Relaxed structures from a DFT study of these cases:
- the reaction Co(dmae)* + Cl* + Hdmae(g) → Co(dmae)2* + HCl(g) (dmae = 2-dimethylaminoethoxide) at a top Co atom (originally bonded to 5 Cl) on CoCl2(10-14)
- the reaction Co(dmae)2* → Co vacancy + Co(dmae)2(g) (dmae = 2-dimethylaminoethoxide) at a top Co atom (originally bonded to 5 Cl) on CoCl2(10-14)
- the reaction Co* + 2 Cl* → Co vacancy + CoCl2(g) at a top Co atom (originally bonded to 5 Cl) on CoCl2(10-14)
- the reaction Co* + 2 Cl* + 2 Hdmae(g) → Co vacancy + Co(dmae)2(g) + 2 HCl(g) (dmae = 2-dimethylaminoethoxide) at a top Co atom (originally bonded to 5 Cl) on CoCl2(10-14)
- the etch reaction CoCl2(s) + 2 Hdmae(g) → Co(dmae)2(g) + 2 HCl(g) (dmae = 2-dimethylaminoethoxide) of bulk CoCl2 (R-3m)
- a top Co atom (originally bonded to 5 Cl) carrying 1 dmae (the surface has 1 Cl fewer; dmae = 2-dimethylaminoethoxide) on CoCl2(10-14)
- a top Co atom (originally bonded to 5 Cl) carrying 2 dmae (the surface has 2 Cl fewer; dmae = 2-dimethylaminoethoxide) on CoCl2(10-14)

They can include metastable forms and reference structures, such as a clean host or a free molecule. Learned potentials proposed many of the starting structures, and made any amorphous part.

A slab (C8Cl46Co24H20N2O2, net moment 72 μB), relaxed in r2SCAN+rVV10 with the first 18 atoms held:
102
Lattice="12.6963 0 0 4.9352 11.6979 0 0 0 27.5" pbc="T T F"
Cl 12.586 0.162 6.004
Cl 2.826 2.115 6
Cl 5.766 4.064 6.002
Cl 8.706 6.013 6.003
Cl 11.646 7.96 6.004
Cl 14.584 9.909 6.005
Cl 7.898 0.851 6.411
Cl 10.836 2.801 6.411
Cl 13.774 4.753 6.413
Cl 4.016 6.702 6.414
Cl 6.955 8.65 6.414
Cl 9.894 10.598 6.411
Co 10.335 0.365 6.519
Co 13.272 2.317 6.518
Co 3.514 4.268 6.518
Co 6.454 6.216 6.52
Co 9.395 8.165 6.52
Co 12.332 10.114 6.519
Cl 10.205 0.588 8.845
Co 7.797 1.005 8.815
Co 10.728 2.971 8.811
Co 13.675 4.931 8.845
Co 3.888 6.861 8.823
Co 6.865 8.794 8.827
Co 9.78 10.751 8.827
Cl 5.41 1.403 8.888
Cl 13.137 2.547 8.861
Cl 8.334 3.365 8.865
Cl 3.372 4.475 8.859
Cl 11.293 5.336 8.885
Cl 6.303 6.414 8.856
Cl 14.21 7.263 8.916
Cl 9.265 8.364 8.856
Cl 4.489 9.2 8.853
Cl 12.184 10.32 8.853
Cl 7.399 11.153 8.895
Cl 10.657 3.046 11.226
Cl 14.743 9.792 11.157
Cl 7.757 1.087 11.251
Co 5.376 1.458 11.331
Cl 2.973 1.931 11.303
Co 8.285 3.441 11.305
Cl 13.613 5.048 11.332
Co 11.2 5.426 11.298
Cl 8.773 5.826 11.325
Cl 3.829 6.937 11.276
Cl 6.821 8.883 11.267
Co 4.424 9.297 11.27
Cl 9.711 10.826 11.273
Cl 5.879 3.863 11.355
Co 14.156 7.416 11.437
Co 7.331 11.243 11.352
Cl 4.96 11.65 11.417
Cl 11.751 7.782 11.485
Co 14.483 9.976 13.441
O 14.023 7.912 13.47
Co 2.65 2.042 13.592
Cl 4.367 9.267 13.643
Cl 5.316 1.548 13.72
Co 5.769 3.922 13.702
Cl 11.064 5.364 13.659
Co 8.691 5.97 13.667
Cl 8.218 3.504 13.752
Cl 7.278 11.407 13.838
Cl 13.088 2.347 13.886
H 2.753 6.461 13.935
Co 11.858 7.91 13.917
Co 17.391 11.676 13.88
Cl 12.268 10.26 14.014
O 15.375 11.61 14.011
Cl 6.428 6.09 14.266
Cl 3.517 4.023 14.411
C 14.76 7.145 14.432
Cl 9.476 8.035 14.355
H 13.412 5.497 14.788
H 15.377 7.816 15.036
C 10.08 0.471 15.262
H 10.317 1.543 15.257
C 13.826 6.354 15.323
H 9.004 0.369 15.438
N 12.687 7.192 15.773
H 13.79 8.983 15.992
H 11.516 5.472 16.11
N 17.256 11.598 16.102
H 14.384 5.974 16.191
H 4.985 9.532 16.171
H 15.571 10.372 16.266
C 15.799 11.44 16.337
H 1.144 1.289 16.535
H 12.221 1.979 16.456
H 6.365 10.591 16.481
C 11.789 6.39 16.623
C 13.157 8.328 16.583
C 5.3 10.452 16.659
C 12.794 1.116 16.783
H 10.886 6.962 16.834
H 12.298 8.908 16.915
H 10.601 0.078 17.35
H 13.716 7.966 17.456
H 12.292 6.139 17.565
H 5.124 10.373 17.74
H 12.694 0.995 17.87

A slab (C8Cl46Co24H20N2O2, net moment 72 μB), relaxed in r2SCAN+rVV10 with the first 18 atoms held:
102
Lattice="12.6963 0 0 4.9352 11.6979 0 0 0 27.5" pbc="T T F"
Cl 12.586 0.162 6.004
Cl 2.826 2.115 6
Cl 5.766 4.064 6.002
Cl 8.706 6.013 6.003
Cl 11.646 7.96 6.004
Cl 14.584 9.909 6.005
Cl 7.898 0.851 6.411
Cl 10.836 2.801 6.411
Cl 13.774 4.753 6.413
Cl 4.016 6.702 6.414
Cl 6.955 8.65 6.414
Cl 9.894 10.598 6.411
Co 10.335 0.365 6.519
Co 13.272 2.317 6.518
Co 3.514 4.268 6.518
Co 6.454 6.216 6.52
Co 9.395 8.165 6.52
Co 12.332 10.114 6.519
Co 7.812 0.998 8.822
Co 10.739 2.957 8.811
Co 13.671 4.941 8.814
Cl 11.279 5.319 8.844
Co 3.901 6.857 8.833
Cl 9.245 8.374 8.847
Co 6.845 8.804 8.835
Co 9.782 10.753 8.829
Cl 10.216 0.57 8.855
Cl 5.423 1.4 8.907
Cl 13.142 2.539 8.858
Cl 8.346 3.356 8.874
Cl 3.371 4.474 8.855
Cl 6.308 6.417 8.858
Cl 14.229 7.297 8.87
Cl 4.47 9.201 8.92
Cl 12.196 10.323 8.853
Cl 7.393 11.157 8.917
Cl 10.684 3.073 11.238
Cl 11.683 7.828 11.196
Cl 7.79 1.082 11.259
Cl 3.006 1.928 11.308
Co 8.313 3.434 11.314
Cl 13.593 5.053 11.251
Co 11.218 5.439 11.267
Cl 8.803 5.824 11.324
Cl 3.811 6.902 11.28
Co 14.124 7.463 11.338
Cl 6.832 8.871 11.28
Cl 9.723 10.82 11.281
Co 5.414 1.45 11.354
Cl 5.912 3.86 11.391
Co 4.418 9.255 11.367
Co 7.335 11.233 11.368
Cl 14.756 9.77 11.49
Cl 4.95 11.594 11.49
O 13.793 7.627 13.312
Co 11.655 7.983 13.518
Co 2.608 2.065 13.569
Cl 5.427 1.512 13.738
Cl 13.05 2.372 13.748
Co 5.81 3.864 13.74
Cl 11.168 5.558 13.707
Co 8.69 5.987 13.655
Cl 8.313 3.537 13.759
Cl 4.492 9.138 13.765
H 13.877 5.631 13.9
Cl 7.312 11.442 13.85
H 15.394 6.524 14.003
Co 14.709 9.525 13.981
Co 17.417 11.664 13.95
C 14.312 6.601 14.153
Cl 9.377 8.135 14.167
Cl 6.439 6.036 14.314
Cl 12.379 10.029 14.277
O 15.477 11.375 14.286
Cl 3.559 3.945 14.494
H 10.301 1.448 15.318
C 10.211 0.364 15.475
C 13.978 6.959 15.574
H 12.902 7.153 15.647
H 3.871 7.237 15.706
H 9.174 0.159 15.768
N 14.698 8.182 16
N 12.571 0.16 16.168
H 5.546 9.881 16.24
H 14.205 6.13 16.258
H 1.268 1.727 16.382
H 12.279 2.24 16.381
C 3.327 7.764 16.486
H 15.998 10.496 16.607
H 6.741 11.134 16.571
C 16.1 11.578 16.551
C 12.963 1.467 16.72
C 5.707 10.837 16.737
H 3.912 8.632 16.78
H 12.985 9.14 16.756
C 13.949 8.786 17.115
H 3.218 7.102 17.356
H 10.947 0.301 17.542
H 14.501 9.626 17.531
H 12.954 1.42 17.818
H 5.537 10.73 17.816
H 13.795 8.049 17.916

A slab (C8Cl46Co24H20N2O2, net moment 72 μB), relaxed in r2SCAN+rVV10 with the first 18 atoms held:
102
Lattice="12.6963 0 0 4.9352 11.6979 0 0 0 27.5" pbc="T T F"
Cl 12.586 0.162 6.004
Cl 2.826 2.115 6
Cl 5.766 4.064 6.002
Cl 8.706 6.013 6.003
Cl 11.646 7.96 6.004
Cl 14.584 9.909 6.005
Cl 7.898 0.851 6.411
Cl 10.836 2.801 6.411
Cl 13.774 4.753 6.413
Cl 4.016 6.702 6.414
Cl 6.955 8.65 6.414
Cl 9.894 10.598 6.411
Co 10.335 0.365 6.519
Co 13.272 2.317 6.518
Co 3.514 4.268 6.518
Co 6.454 6.216 6.52
Co 9.395 8.165 6.52
Co 12.332 10.114 6.519
Cl 10.195 0.588 8.846
Co 7.795 1.006 8.816
Co 10.725 2.976 8.809
Cl 8.332 3.37 8.848
Co 3.882 6.859 8.835
Co 6.857 8.79 8.819
Co 9.797 10.743 8.822
Cl 5.41 1.402 8.876
Cl 13.132 2.56 8.859
Cl 3.369 4.479 8.863
Co 13.675 4.945 8.852
Cl 11.295 5.345 8.882
Cl 6.296 6.415 8.856
Cl 14.22 7.269 8.948
Cl 9.264 8.362 8.856
Cl 4.473 9.188 8.86
Cl 12.195 10.319 8.856
Cl 7.417 11.144 8.862
Cl 10.637 3.049 11.226
Cl 14.74 9.786 11.246
Cl 4.966 11.665 11.212
Cl 7.74 1.112 11.258
Co 5.357 1.471 11.316
Cl 2.951 1.923 11.301
Co 8.259 3.47 11.277
Cl 5.847 3.873 11.305
Cl 13.607 5.052 11.344
Co 11.195 5.442 11.288
Cl 8.768 5.848 11.282
Cl 3.839 6.951 11.324
Cl 6.8 8.883 11.258
Co 4.407 9.295 11.287
Cl 9.727 10.829 11.266
Co 7.354 11.229 11.304
Co 14.17 7.422 11.512
Cl 11.769 7.794 11.512
Co 12.435 0.135 13.512
O 14.036 7.936 13.522
Co 2.75 2.019 13.626
Co 5.738 4.035 13.64
Cl 11.022 5.352 13.627
Co 8.673 6.045 13.623
Co 14.61 10.043 13.597
Cl 5.266 1.588 13.718
Cl 8.131 3.593 13.723
Cl 4.366 9.421 13.715
Cl 7.22 11.369 13.738
O 10.499 0.133 13.75
Co 11.881 7.923 13.944
Cl 13.171 2.291 14.088
H 2.868 6.623 14.068
Cl 12.338 10.266 14.084
Cl 6.397 6.212 14.167
Cl 3.501 4.112 14.3
Cl 9.501 8.072 14.343
C 14.771 7.222 14.521
H 10.388 2.022 14.559
H 13.517 5.48 14.715
H 8.977 0.993 14.831
C 10.071 1 14.789
H 15.268 7.936 15.188
C 13.854 6.325 15.321
N 12.645 7.062 15.759
H 11.747 0.394 15.961
H 11.638 5.221 16.014
C 10.671 0.557 16.107
H 13.614 8.912 16.119
H 14.392 5.925 16.192
C 11.775 6.161 16.539
C 12.991 8.189 16.637
N 15.008 11.008 16.586
H 8.109 0.061 16.65
H 10.806 6.635 16.69
H 10.583 1.356 16.864
H 12.07 8.69 16.936
H 16.832 10.019 16.865
C 13.784 11.319 17.319
C 15.94 10.279 17.437
H 12.237 5.96 17.513
H 13.511 7.826 17.534
H 13.36 10.412 17.744
H 15.474 9.357 17.787
H 9.047 0.323 18.145
H 16.245 10.864 18.32

A slab (C8Cl46Co24H20N2O2, net moment 72 μB), relaxed in r2SCAN+rVV10 with the first 18 atoms held:
102
Lattice="12.6963 0 0 4.9352 11.6979 0 0 0 27.5" pbc="T T F"
Cl 12.586 0.162 6.004
Cl 2.826 2.115 6
Cl 5.766 4.064 6.002
Cl 8.706 6.013 6.003
Cl 11.646 7.96 6.004
Cl 14.584 9.909 6.005
Cl 7.898 0.851 6.411
Cl 10.836 2.801 6.411
Cl 13.774 4.753 6.413
Cl 4.016 6.702 6.414
Cl 6.955 8.65 6.414
Cl 9.894 10.598 6.411
Co 10.335 0.365 6.519
Co 13.272 2.317 6.518
Co 3.514 4.268 6.518
Co 6.454 6.216 6.52
Co 9.395 8.165 6.52
Co 12.332 10.114 6.519
Cl 10.206 0.579 8.845
Co 7.796 1.004 8.812
Co 10.737 2.961 8.81
Co 13.682 4.916 8.835
Co 3.898 6.878 8.843
Co 6.84 8.799 8.835
Cl 12.186 10.316 8.844
Co 9.785 10.753 8.81
Cl 5.41 1.417 8.878
Cl 13.15 2.534 8.856
Cl 8.344 3.363 8.879
Cl 3.389 4.492 8.865
Cl 11.294 5.325 8.87
Cl 6.296 6.42 8.866
Cl 14.22 7.26 8.903
Cl 9.241 8.364 8.857
Cl 4.47 9.215 8.902
Cl 7.391 11.158 8.869
Cl 7.753 1.068 11.237
Cl 10.69 3.028 11.221
Cl 14.668 9.786 11.188
Cl 9.742 10.823 11.221
Co 5.38 1.461 11.318
Co 8.315 3.407 11.319
Cl 13.625 5.023 11.29
Co 11.213 5.407 11.281
Cl 6.761 8.893 11.29
Co 7.346 11.266 11.28
Cl 2.996 1.956 11.374
Cl 5.906 3.854 11.424
Cl 8.786 5.798 11.375
Cl 3.825 6.99 11.351
Co 14.119 7.411 11.363
Co 4.372 9.365 11.362
Cl 0.05 0.014 11.455
Cl 11.718 7.755 11.454
O 14.007 7.764 13.41
O 4.09 9.606 13.409
Co 14.692 9.748 13.511
Cl 5.373 1.47 13.747
Co 2.905 1.955 13.721
Cl 8.309 3.417 13.746
Cl 11.176 5.33 13.656
Co 8.82 5.878 13.722
Cl 7.431 11.27 13.654
Co 5.903 3.855 13.776
Co 11.887 7.852 13.923
Co 17.529 11.591 13.923
Cl 10.291 0.309 14.025
Cl 12.398 10.135 14.016
H 14.06 5.826 14.132
H 5.856 8.801 14.128
H 4.467 7.734 14.247
H 2.886 6.689 14.252
C 14.501 6.807 14.342
C 4.78 8.776 14.339
Cl 13.404 2.124 14.414
Cl 9.516 7.969 14.415
Cl 3.679 4.028 14.479
Cl 6.61 5.969 14.481
C 14.126 7.278 15.73
C 4.493 9.302 15.728
H 12.63 5.16 15.835
H 7.026 9.855 15.83
N 12.653 7.278 15.899
H 14.464 8.31 15.855
H 16.106 9.393 15.853
N 5.066 10.659 15.898
H 11.146 5.911 16.44
C 12.233 5.971 16.44
C 6.434 10.535 16.438
H 6.914 11.512 16.439
H 14.605 6.67 16.508
H 4.866 8.623 16.505
H 12.532 9.296 16.503
H 15.952 11.554 16.509
C 12.24 8.314 16.867
C 16.971 11.441 16.869
H 12.482 0.732 16.969
H 11.155 8.287 16.967
H 12.603 5.869 17.468
H 6.386 10.152 17.464
H 12.697 8.123 17.846
H 16.973 10.945 17.848

A slab (C8Cl46Co24H20N2O2, net moment 72 μB), relaxed in r2SCAN+rVV10 with the first 18 atoms held:
102
Lattice="12.6963 0 0 4.9352 11.6979 0 0 0 27.5" pbc="T T F"
Cl 12.586 0.162 6.004
Cl 2.826 2.115 6
Cl 5.766 4.064 6.002
Cl 8.706 6.013 6.003
Cl 11.646 7.96 6.004
Cl 14.584 9.909 6.005
Cl 7.898 0.851 6.411
Cl 10.836 2.801 6.411
Cl 13.774 4.753 6.413
Cl 4.016 6.702 6.414
Cl 6.955 8.65 6.414
Cl 9.894 10.598 6.411
Co 10.335 0.365 6.519
Co 13.272 2.317 6.518
Co 3.514 4.268 6.518
Co 6.454 6.216 6.52
Co 9.395 8.165 6.52
Co 12.332 10.114 6.519
Cl 10.204 0.589 8.846
Co 7.798 1.007 8.817
Co 10.729 2.972 8.812
Co 13.67 4.928 8.833
Co 3.894 6.858 8.821
Co 6.866 8.794 8.833
Co 9.781 10.751 8.831
Cl 5.411 1.403 8.896
Cl 13.137 2.543 8.86
Cl 8.334 3.366 8.873
Cl 3.372 4.475 8.857
Cl 11.285 5.334 8.875
Cl 6.308 6.415 8.858
Cl 14.209 7.271 8.878
Cl 9.262 8.365 8.857
Cl 4.495 9.201 8.861
Cl 12.184 10.322 8.854
Cl 7.401 11.15 8.911
Cl 10.665 3.052 11.232
Cl 14.751 9.801 11.158
Cl 7.759 1.089 11.258
Co 5.379 1.46 11.34
Cl 2.981 1.926 11.322
Co 8.293 3.442 11.313
Cl 13.612 5.057 11.291
Co 11.205 5.433 11.293
Cl 8.782 5.828 11.347
Cl 3.819 6.936 11.265
Co 14.126 7.437 11.349
Cl 6.815 8.879 11.287
Co 4.419 9.286 11.284
Cl 9.717 10.824 11.284
Cl 5.887 3.866 11.373
Cl 11.717 7.793 11.449
Co 7.338 11.238 11.372
Cl 4.966 11.634 11.442
O 13.993 7.872 13.366
Co 14.559 9.959 13.463
Co 2.694 2.055 13.617
Cl 5.32 1.556 13.734
Co 5.802 3.94 13.72
Cl 11.137 5.392 13.665
Co 8.751 5.974 13.689
Cl 4.314 9.239 13.683
Cl 8.248 3.506 13.759
Cl 13.129 2.365 13.884
Co 11.912 7.895 13.911
Cl 7.275 11.404 13.865
Co 17.412 11.688 13.893
Cl 12.35 10.251 14.037
O 15.407 11.65 13.978
H 14.225 5.953 14.097
H 2.988 6.948 14.159
Cl 6.485 6.099 14.291
C 14.599 6.966 14.285
Cl 3.557 4.053 14.432
Cl 9.541 8.028 14.406
C 10.089 0.562 15.197
H 10.355 1.627 15.164
H 9.005 0.494 15.341
H 12.816 5.249 15.739
C 14.238 7.427 15.676
H 14.547 8.472 15.786
N 12.766 7.361 15.869
N 17.223 11.647 16.111
H 4.867 9.568 16.225
H 15.486 10.489 16.288
C 15.756 11.549 16.32
H 12.256 2.035 16.433
H 11.333 5.924 16.428
C 12.416 6.025 16.388
H 14.753 6.84 16.447
H 1.153 1.29 16.549
H 12.574 9.358 16.517
H 6.287 10.576 16.526
C 5.215 10.484 16.698
C 12.794 1.158 16.782
C 12.325 8.358 16.863
H 11.244 8.288 16.978
H 10.549 0.239 17.311
H 12.833 5.905 17.396
H 12.804 8.167 17.832
H 5.028 10.433 17.779
H 12.672 1.057 17.869

A slab (C8Cl46Co24H20N2O2, net moment 72 μB), relaxed in r2SCAN+rVV10 with the first 18 atoms held:
102
Lattice="12.6963 0 0 4.9352 11.6979 0 0 0 27.5" pbc="T T F"
Cl 12.586 0.162 6.004
Cl 2.826 2.115 6
Cl 5.766 4.064 6.002
Cl 8.706 6.013 6.003
Cl 11.646 7.96 6.004
Cl 14.584 9.909 6.005
Cl 7.898 0.851 6.411
Cl 10.836 2.801 6.411
Cl 13.774 4.753 6.413
Cl 4.016 6.702 6.414
Cl 6.955 8.65 6.414
Cl 9.894 10.598 6.411
Co 10.335 0.365 6.519
Co 13.272 2.317 6.518
Co 3.514 4.268 6.518
Co 6.454 6.216 6.52
Co 9.395 8.165 6.52
Co 12.332 10.114 6.519
Co 7.805 1.003 8.817
Co 10.742 2.95 8.824
Co 13.677 4.916 8.824
Co 3.899 6.857 8.84
Cl 9.251 8.376 8.848
Co 6.839 8.816 8.823
Co 9.785 10.758 8.81
Cl 10.208 0.566 8.857
Cl 5.411 1.421 8.866
Cl 13.143 2.519 8.853
Cl 8.355 3.36 8.892
Cl 3.383 4.468 8.856
Cl 11.29 5.303 8.882
Cl 6.309 6.427 8.856
Cl 14.223 7.268 8.91
Cl 4.443 9.209 8.918
Cl 12.198 10.325 8.853
Cl 7.396 11.174 8.896
Cl 7.756 1.089 11.248
Cl 6.814 8.895 11.242
Cl 9.733 10.843 11.236
Co 5.362 1.509 11.276
Cl 10.692 3.035 11.266
Co 8.312 3.432 11.333
Cl 13.626 4.971 11.261
Co 11.255 5.395 11.318
Cl 3.857 6.913 11.294
Cl 11.742 7.782 11.289
Co 7.356 11.242 11.346
Cl 2.958 1.945 11.412
Cl 5.901 3.889 11.399
Cl 8.842 5.807 11.362
Co 14.169 7.376 11.388
Co 4.392 9.299 11.352
Cl 4.967 11.684 11.426
Cl 14.725 9.725 11.584
O 13.958 7.439 13.363
Co 11.848 7.83 13.633
Cl 5.37 1.534 13.65
Co 8.792 5.987 13.696
Cl 4.57 9.264 13.718
H 11.04 10.504 13.746
Co 2.831 1.939 13.764
Cl 8.3 3.509 13.774
Co 5.89 3.938 13.762
Cl 11.229 5.449 13.763
Cl 7.378 11.28 13.796
Co 17.502 11.668 13.778
H 14.063 5.461 14.004
H 2.892 6.35 13.982
Co 14.628 9.33 14.133
C 14.52 6.435 14.199
Cl 9.522 8.104 14.204
H 12.479 11.432 14.152
Cl 13.281 2.138 14.334
Cl 6.536 6.108 14.303
O 12.658 9.397 14.394
C 11.865 10.581 14.461
Cl 15.347 11.618 14.595
Cl 3.72 3.904 14.674
H 4.176 7.276 15.545
H 7.93 1.209 15.552
C 14.287 6.841 15.634
H 13.213 6.985 15.797
H 10.383 11.423 15.779
N 14.968 8.129 15.918
C 11.287 10.79 15.851
H 10.953 9.814 16.217
H 14.629 6.064 16.329
C 3.665 7.852 16.312
H 4.198 8.79 16.453
C 7.558 1.052 16.562
H 6.645 1.664 16.696
H 13.277 9.037 16.779
N 12.242 11.34 16.803
C 14.306 8.815 17.043
H 14.812 9.76 17.236
H 8.321 1.411 17.255
H 3.674 7.285 17.251
H 14.343 8.19 17.944
C 11.784 11.139 18.164
H 11.651 10.073 18.361
H 10.823 11.645 18.368
H 12.525 11.53 18.864

A molecule (C8CoH20N2O2, net moment 1 μB), relaxed in r2SCAN+rVV10:
33
C8CoH20N2O2
Co 0.024 0.104 -0.022
O 0.957 0.114 1.54
C 2.258 -0.379 1.423
C 2.753 -0.118 0.012
N 1.661 -0.485 -0.927
C 1.866 0.146 -2.239
C 1.58 -1.945 -1.105
H 2.302 -1.458 1.651
H 2.934 0.115 2.138
H 3.678 -0.655 -0.242
H 2.922 0.954 -0.11
H 1.019 -0.097 -2.876
H 1.91 1.226 -2.111
H 2.801 -0.207 -2.693
H 0.721 -2.164 -1.736
H 2.497 -2.327 -1.573
H 1.442 -2.426 -0.138
O -0.952 -0.092 -1.545
C -2.323 0.101 -1.364
C -2.532 1.067 -0.212
N -1.62 0.663 0.89
C -1.42 1.769 1.836
C -2.15 -0.503 1.619
H -2.841 -0.853 -1.163
H -2.786 0.519 -2.271
H -3.571 1.117 0.144
H -2.218 2.064 -0.526
H -0.7 1.455 2.588
H -1.017 2.627 1.301
H -2.371 2.047 2.309
H -1.413 -0.804 2.361
H -3.097 -0.249 2.113
H -2.314 -1.326 0.927

A molecule (C8CoH20N2O2, net moment 3 μB), relaxed in r2SCAN+rVV10:
33
C8CoH20N2O2
Co 0.364 0.41 0.354
O 2.056 -0.284 -0.006
C 2.551 0.138 -1.235
C 1.422 0.207 -2.266
N 0.272 0.932 -1.688
C 0.498 2.383 -1.662
C -0.98 0.637 -2.381
H 3.312 -0.561 -1.616
H 3.051 1.121 -1.162
H 1.082 -0.811 -2.472
H 1.741 0.668 -3.214
H 1.426 2.602 -1.135
H -0.325 2.856 -1.128
H 0.567 2.788 -2.681
H -0.954 0.981 -3.425
H -1.155 -0.438 -2.37
H -1.797 1.135 -1.859
O -0.987 1.493 1.046
C -1.626 0.912 2.136
C -1.767 -0.598 1.926
N -0.47 -1.158 1.494
C 0.471 -1.281 2.616
C -0.613 -2.447 0.823
H -2.636 1.328 2.271
H -1.088 1.109 3.082
H -2.471 -0.766 1.107
H -2.14 -1.118 2.821
H 0.109 -2.01 3.354
H 0.587 -0.315 3.107
H 1.44 -1.592 2.228
H -1.015 -3.213 1.501
H -1.288 -2.34 -0.026
H 0.364 -2.765 0.461

A molecule (C8CoH20N2O2, net moment 3 μB), relaxed in r2SCAN+rVV10:
33
C8CoH20N2O2
Co 0.25 0.557 0.026
O 1.776 0.259 -1.003
C 1.52 0.316 -2.368
C 0.148 -0.29 -2.677
N -0.857 0.269 -1.749
C -1.237 1.639 -2.117
C -2.05 -0.567 -1.649
H 1.565 1.352 -2.753
H 2.273 -0.25 -2.937
H -0.157 -0.137 -3.723
H 0.195 -1.364 -2.481
H -0.348 2.267 -2.171
H -1.898 2.038 -1.349
H -1.74 1.658 -3.094
H -2.712 -0.147 -0.892
H -1.763 -1.574 -1.349
H -2.585 -0.622 -2.608
O -1.022 1.418 1.082
C -0.858 1.157 2.438
C -0.409 -0.291 2.649
N 0.709 -0.598 1.733
C 1.971 -0.004 2.195
C 0.883 -2.034 1.527
H -0.13 1.845 2.904
H -1.802 1.299 2.986
H -0.129 -0.5 3.693
H -1.235 -0.952 2.371
H 1.846 1.07 2.329
H 2.735 -0.173 1.438
H 2.285 -0.444 3.151
H 1.664 -2.19 0.782
H -0.049 -2.462 1.158
H 1.164 -2.544 2.459
